Formula & Symmetry & System & Theory & Remark & Result \\
\hline
amorphous Ga-Zn-O with Ga:Zn = 5:1 & - & O atom (neighbours Ga at 1.84 Å (which has 4 O), Ga at 1.88 Å (5 O), Ga at 1.94 Å (4 O)), quenched sample no. 1, free of defects, convolved with a 1 eV broadening function, energies calibrated on the observed peak of ZnO & LAK with a full core hole on r2SCAN geometries & such values missed their lab check; a learned potential made the glass & O K-edge absorption threshold (taken at a cross-section of 0.25 Mb) 532.98 eV; centre of gravity of the oxygen K-edge X-ray absorption spectrum over 528–548 eV 538.87 eV; oxygen K-edge absorption peak energy (1st of 3 peaks) 534.5 eV; E$_{peak}$ (O K-edge XAS, 2nd of 3 peaks) 536.4 eV; energy of the 3rd of 3 absorption maxima at the oxygen K edge 539.3 eV \\
an O vacancy near the interface of orthorhombic Hf0.5Zr0.5O2(100) on amorphous SiO2 & - & 5.7 Å into the amorphous SiO2 from interface 1 & HISS & one site in one model; includes a wider rearrangement of the stack; the same calculation in HSE06 missed its lab check & thermodynamic transition level (+2/0) with respect to the valence band maximum of orthorhombic Hf$_{0.5}$Zr$_{0.5}$O$_{2}$ 3.80 eV \\
reaction Ir(cyclo[CCH$_{2}$CH$_{2}$CHCHCH$_{2}$CH$_{2}$CH])(EtCp)* → Ir(EtCp)* + cyclo[CCH$_{2}$CH$_{2}$CHCHCH$_{2}$CH$_{2}$CH]* on Ir(100) & - & - & rev-vdW-DF2 & the saddle has no imaginary mode on a rigid slab; the barrier may be too low, as DFT didn't follow the whole path & length of the breaking Ir-C bond in the transition state 3.10 angstrom; net Bader charge of the adsorbate at the transition state -0.46 e; zero-point energy correction to the forward activation energy -0.04 eV \\
Ta$_{72}$Si$_{18}$N$_{10}$ with an amorphous structure & - & quenched from the melt & LDA on PBEsol geometries & a learned potential made the glass & density of states at the Fermi level 0.58 states/(eV atom) \\
clean, distorted cubic TaN(100) surface & - & surface Ta atom (bonded to 5 N, and to Cl of the adsorbate; 0.6 Å below the adsorbate-free surface's top heavy atom) beside intact adsorbed AlMe2Cl, surface coverage 0.65 nm⁻² & r2SCAN+rVV10 & the thin slab distorts; the surface is metastable, as it has a lower form & Ta-N bond length (min) 2.22 angstrom; longest Ta–N bond length 2.33 angstrom; Ta(surface)-Cl(adsorbate) bond distance 2.61 angstrom \\
dissociation of adsorbed N$_{2}$H$_{4}$ into 2 adsorbed NH$_{2}$ on Mo(321) at a Br precoverage of 6.3 nm⁻² & - & slab area 1.11 × 10⁻¹⁴ cm² per cell & rev-vdW-DF2 & this method missed its lab check on clean surfaces' barriers & intrinsic activation energy of the surface step, from the adsorbed reactant 0.52 eV; E$_{TS}$ − E(separately adsorbed products) 3.26 eV; ΔE$_{a}$,app (covered − clean), with gas-phase reference states 0.72 eV \\
transition state of the gas-phase ligand exchange Ru(MeCp)2 + Al(CH3)3 → Ru(MeCp)(CH3) + Al(MeCp)(CH3)2 & - & singlet pathway, elementary step 1 of 2 & ωB97X-D3(BJ) & - & r(Ru–C) of the scissile bond 2.15 angstrom; Mayer bond order of the Ru–C bond broken in the reaction 1.48; r(Al–C) of the scissile bond 2.00 angstrom; Mayer bond order of the Al–C bond broken in the reaction 0.89; Ru–C distance (bond formed in the reaction) 2.64 angstrom; Mayer bond index of the Ru-C bond that the reaction creates 0.22 \\
a-InGaZnO$_{4}$ cooled at a rate of 3 × 10¹² K/s & - & Ga atom (bonded to 4 O; 3.74 Å from the defect) at an O vacancy (charge 0; the missing O was bonded to 1 In, 1 Ga and 1 Zn; nearest metals Ga at 1.6 Å, Zn at 1.6 Å, In at 1.9 Å, Ga at 3.5 Å and Ga at 3.6 Å) & r²SCAN & not checked against measurements; a learned potential made the glass; with the core hole its sign may differ & Ga 1s XPS binding energy shift (initial-state approximation) referenced to the mean of all Ga sites in the defect-free film 0.17 eV; initial-state chemical shift of the Ga 1s XPS binding energy from the same atom's defect-free value -0.01 eV \\
zinc-blende GaAs & F-43m & Rh on Ga's site, net spin 2 μB at charge 0 and 3 μB at charge -1 & r²SCAN & the spin is unsure; the carrier changes its orbital on the way; from an extrapolated curve; such barriers missed their lab check, and real ones can be far lower & classical hole capture barrier at charge -1 from the configuration coordinate diagram 0.51 eV \\
bare Ti(0001) slab & - & C atom (in C6H5CoO; bonded to H, 2 C and Co; one of 4 alike) of the adsorbed product of the step CoCp(CO)2 → Co(C5H5)(CO)* + CO*, surface coverage 0.84 nm⁻² & RPBE ΔSCF on r2SCAN+rVV10 geometries & its lab check passed, but had no case like this; the product may have lower forms & C 1s binding energy (referenced to the Fermi level, calibrated to one measured line) 284.53 eV \\
3C-silicon carbide & - & N$_{\mathrm{i}}$ defect, charge state +1, 2 unpaired electrons, free-carrier scattering neglected, defect concentration 1 × 10²⁰ cm⁻³ & HSE06 (partly with r2SCAN force constants) + T-matrix and Boltzmann transport & the same calculation in r2SCAN missed its lab check on dopants that give free carriers; the defect's scattering is probably a little low; leaves out scattering by the defect's spin or reorientation; may not be converged in the phonon mesh; from a small supercell, whose images affect the defect strongly & phonon thermal conductivity k$_{ph}$ at 300 K for a Casimir length of 20 nm 31.8 W m-1 K-1; phonon thermal conductivity k$_{ph}$ at 300 K for a Casimir length of 100 nm 72.1 W m-1 K-1; phonon thermal conductivity k$_{ph}$ at 300 K for a Casimir length of 1000 nm 129 W m-1 K-1 \\
Si(111), with one OH on each top Si atom, after replacing 2.6 OH per nm² by F & - & 1.15 nm² cell & r2SCAN+rVV10 & from a provisional projection & average F–Si ICOHP of added F bonded to 1 Si -7.89 eV; ⟨ICOBI⟩(F–Si), added F, CN_Si = 1 0.64 \\
(100) facet of δ-ZnCl$_{2}$ & - & reaction Zn* + 2 Cl* + 2 H(Me2amd)(g) → Zn vacancy + Zn(Me2amd)2(g) + 2 HCl(g) (Me2amd = N,N'-dimethylacetamidinate) at a top Zn atom (originally bonded to 4 Cl), periodic surface cell, 1.82 nm² in area & RPBE//r2SCAN+rVV10 & r2SCAN+rVV10 missed its lab check on which materials etch & overall energy of reaction per atom etched 2.72 eV \\
wurtzite gallium nitride & - & Nb$_{\mathrm{Ga}}$ defect, +1 charge state with 1 unpaired spin, without phonon-carrier scattering, isotropic average & HSE06 (partly with r2SCAN force constants) + T-matrix and Boltzmann transport & the same calculation in r2SCAN missed its lab check on dopants that give free carriers; the defect's scattering is probably a little low; leaves out scattering by the defect's spin or reorientation; from a small supercell, whose images affect the defect strongly & defect concentration n$_{d}$ that lowers κ$_{L}$ by 10% at 300 K 3.9e+18 cm⁻³; defect concentration n$_{d}$ that lowers κ$_{L}$ by 50% at 300 K 7.3e+19 cm⁻³ \\
Ni(C$_{2}$H$_{4}$)Cl(ads) → NiCl(ads) + C$_{2}$H$_{4}$(ads) on Ni(111) & - & - & RPBE//rev-vdW-DF2 & this method puts whole depositions too far uphill & reaction energy with each species adsorbed separately 0.55 eV \\
beta-Ga2O3 & C2/m & Be on Ga's site next to Cl on O's site, charge +1, spin 1/2, on the Ga site with 4 O at a mean 1.84 Å and the O site with 3 Ga at a mean 1.91 Å, about C1 symmetry, nucleus: Ga with 4 O at 1.82 to 1.88 Å, 3.27 Å from the atom with the most spin & PBEsol on HSE06 geometries & the isotropic part lacks core polarization & Fermi contact term for ⁶⁹Ga -33.1 MHz; dipolar hyperfine coupling T(⁶⁹Ga) (A∥ = A$_{iso}$ + 2T) 0.78 MHz \\
amorphous In-Zn-O with In:Zn = 1:2 & - & O atom (bonded to 1 In and 3 Zn; to 2 In and 2 Zn without the defect; 2.58 Å from the defect) at an O vacancy (charge +2; the missing O was bonded to 2 In and 2 Zn; nearest metals Zn at 2.3 Å, Zn at 2.3 Å, In at 2.7 Å, In at 3.0 Å and Zn at 3.0 Å) & HSE06 on r2SCAN geometries & such values missed their lab check; a learned potential made the glass & C_Q (e²qQ/h) of ¹⁷O 2.01 MHz \\
transition state in the aqueous cleavage of the Si-Si bond of SiH3-SiH3 (a cluster model of silicon) by HF & - & no further explicit waters, etchant at 1 mol/L, direct path with no adduct; at this point: Si-F forms, Si-Si breaks and H transfer & B3LYP-D4/C-PCM & - & distance between the central Si and the leaving Si 2.610 angstrom; magnitude of the unstable-mode frequency 1080 cm⁻¹; bond-forming Si–F distance 2.328 angstrom; angle between the forming bond and the leaving-group bond 77 degrees \\
the reaction Co(CH2CHCH2)(CO)3* → Co(CH2CHCH2)(CO)2* + CO* on Co/Si-terminated CoSi(100) precovered with 5.1 CH3 per nm² & - & 1.56 nm² cell & RPBE//rev-vdW-DF2 & - & apparent activation barrier, referenced to the gas-phase reactant 1.36 eV \\
gas-phase conversion of W(NH$_{2}$)$_{3}$Br$_{2}$ to W(NH$_{2}$)$_{4}$Br via protonolysis by NH$_{3}$ with release of HBr & - & - & transition-state theory with Eckart tunneling on ωB97M-V//ωB97X-D3(BJ) & this method missed its lab check on rates; strong spin-orbit coupling is left out & base-10 logarithm of the high-pressure-limit probability of reaction per collision at 100 °C -10.0; base-10 logarithm of the high-pressure-limit probability of reaction per collision at 200 °C -8.7; base-10 logarithm of the high-pressure-limit probability of reaction per collision at 300 °C -7.9; base-10 logarithm of the high-pressure-limit probability of reaction per collision at 400 °C -7.2 \\
perovskite-phase SrZrO$_{3}$ with 1 magnesium and 2 tantalum co-substituted for zirconium in every 8 formula units & - & lowest-energy ordering found, zero-stress cell, space group P$\bar{1}$, pseudocubic lattice parameters a ≤ b ≤ c, single domain at 0 K under fixed strain & LDA & the same calculation in r2SCAN+rVV10 missed its lab check & minimum principal static relative permittivity 30.7; second-largest principal static dielectric constant 33.1; largest eigenvalue of the static dielectric tensor 43.8 \\
gas-phase reaction of RhCl(PF3) with CH3OH giving the oxidative-addition product RhH(CH3O)Cl(PF3) & - & - & transition-state theory with Eckart tunneling on r2SCAN-D4//ωB97X-D3(BJ) & the same calculation in ωB97M-V missed its lab check on rates; needs a change of spin, so may be far slower; another path, which needs no crossing of spins, may set the rate; may be far slower at low pressure & log10(k$_{∞}$/cm³ molecule⁻¹ s⁻¹) at 100 °C on the singlet surface -10.8; log10(k$_{∞}$/cm³ molecule⁻¹ s⁻¹) at 200 °C on the singlet surface -11.6; log10(k$_{∞}$/cm³ molecule⁻¹ s⁻¹) at 300 °C on the singlet surface -12.1; log10(k$_{∞}$/cm³ molecule⁻¹ s⁻¹) at 400 °C on the singlet surface -12.5 \\
the aqueous reaction H2O + Si(OH)3(Si(GeH3)3) → Si(OH)4 + SiH(GeH3)3 & - & undissociated molecules at 1 mol/L in pure water, no explicit solvent & LC-ωPBE-D3(BJ)/SMD//B3LYP-D4 & checked against only a few measurements & free-energy change ΔG from reactants to products at 25 °C -98.8 kJ mol⁻¹ \\
a free-standing (001) film of 6 cation layers cut from tetragonal (P42/nmc) ZrO2 & - & indexed on a 3.6 × 3.6 × 5.2 Å cell, with 1 NH3 taken up on each face per 26 Å² cell & r2SCAN+rVV10 & not checked against measurements; the film left that phase as it relaxed, and what it became depends on the search & average M–NH$_{3}$ bond length for surface NH$_{3}$ coordinated to 1 cation 2.39 angstrom; mean Bader charge of surface μ_1-NH$_{3}$ 0.05 e; ⟨d$_{M}$–O⟩ for surface μ_2-O 2.04 angstrom; mean Bader charge of 2-coordinate oxygen at the surface -1.30 e; ⟨d$_{M}$–O⟩ for surface μ_3-O 2.07 angstrom; mean Bader charge of 3-coordinate oxygen at the surface -1.31 e \\
vacancy of Pd in free-standing monolayer PdS2 (pentagonal) & - & - & rev-vdW-DF2 & - & equilibrium charge state at midgap 0.00 e \\
amorphous In-Ga-O with In:Ga = 2:1 & - & O atom (neighbours Ga at 1.88 Å (which has 4 O), In at 2.13 Å (5 O), In at 2.23 Å (5 O), In at 2.53 Å (6 O); 1.82 Å from the defect) at an O vacancy (charge +2; the missing O was bonded to 1 In and 2 Ga; nearest metals Ga at 2.1 Å, Ga at 2.2 Å, In at 2.3 Å, Ga at 3.2 Å and In at 3.5 Å), 1 eV broadening, energies calibrated against the measured ZnO peak & r2SCAN with half a core hole & not checked against measurements; a learned potential made the glass & O K-edge absorption intensity at the top of peak 1 of 2 (as a cross section) 1.76 Mb; absolute height of the 2nd of 2 peaks in the oxygen K-edge absorption spectrum 0.80 Mb \\
one Nb atom on free-standing monolayer 1H-MoTe2 with one Te vacancy in the upper face & - & - & HSE06+rVV10 on r2SCAN+rVV10 geometries & not checked against measurements; the top is a crossing of two electronic states; assumes that the spin changes freely; leaving the opening costs more & through-sheet diffusion barrier from the deepest site 3.58 eV \\
unpassivated clean InAs(110) surface & - & reaction P (adatom) + As (top layer) → P (top layer) + As (adatom) (incorporation of an adatom), slab model with a 1.57 nm² lateral cell & r2SCAN+rVV10 & - & average P adatom–substrate bond length 2.56 angstrom; avg. P-host bond distance (top-layer site) 2.52 angstrom \\
hydroxylated hexagonal La$_{2}$O$_{3}$(0001) surface with 10.0 OH/nm² & - & reaction O-H* + AlEt3 → O-AlEt2* + C2H6 (first ligand exchange), slab model with a 1.20 nm² lateral cell & r2SCAN+rVV10 & - & r(Al-O), bond formed, in the product geometry 1.76 angstrom \\
γ-InSe (R3m) with 3.12 at.% of the In sublattice occupied by Sn (5.3×10^20 cm^-3) & - & bulk layered crystal, periodic array of neutral dopants, site beside 3 Se and 1 In (in its layer's upper half, along z), at the undoped r2SCAN+rVV10 lattice, lowest competing form, site symmetry 3m & r2SCAN+rVV10 & not checked against measurements & energy relative to the preferred form with site symmetry m 0.03 eV; mean NN distance d$_{NN}$ of Sn 2.779 angstrom; shortest bond length around Sn 2.700 angstrom; longest Sn nearest-neighbor bond length 3.014 angstrom; displacement of the Sn atom from its ideal lattice site 0.14 angstrom; magnetic moment per dopant atom 0.91 μ_B \\
the gas-phase protolysis CoCl2 + HN(CH3)2 → Co(N(CH3)2)Cl + HCl & - & - & PBE0-D3(BJ)//ωB97X-D3(BJ) & the same calculation in ωB97M-V missed its lab check on transition metals' reaction enthalpies & enthalpy of reaction at 298 K 74.6 kJ mol⁻¹ \\
amorphous In-Ga-Zn oxide (In:Ga:Zn = 10:1:1) & - & In atom (bonded to 6 O at 2.12 to 2.27 Å), defect-free, quenched sample 7 & r²SCAN & such values missed their lab check, which had only other elements; a learned potential made the glass & quadrupole coupling constant C_Q of ¹¹⁵In -166 MHz; EFG asymmetry parameter η 0.55 \\